| formula | system | functional | remark | quadrupole coupling C_Q of ¹¹⁵In [MHz] | field-gradient asymmetry η |
|---|---|---|---|---|---|
| amorphous In2O3 | In atom (bonded to 5 O; to 6 O without the defect; 2.89 Å from the defect) at an O vacancy holding two H (charge +2; as one H on metal and a hydroxyl; the missing O was bonded to 3 In; nearest metals In at 2.2 Å, In at 2.3 Å, In at 2.4 Å, In at 3.2 Å and In at 3.2 Å) | r2SCAN | such values missed their lab check, which had only other elements; a learned potential made the glass | -331 | 0.59 |
| amorphous indium zinc oxide with an atomic In:Zn ratio of 2:1 | In atom (bonded to 4 O; to 5 O without the defect; 2.29 Å from the defect) at an O vacancy holding one H (charge +1; as H on metal; the missing O was bonded to 3 In and 1 Zn; nearest metals In at 1.9 Å, In at 2.3 Å, In at 2.3 Å, Zn at 2.7 Å and In at 3.3 Å) | r2SCAN | such values missed their lab check, which had only other elements; a learned potential made the glass | 186 | 0.77 |